Simulation summary

compound, space group, case, method, shortest oxygen-gold distance [Å], O offset from the closest perfect-lattice Au position (a vacancy) [Å]
gold, #225, "O at a vacancy trap site, O coordinated by 3 Au", r²SCAN, 2.17, 1.27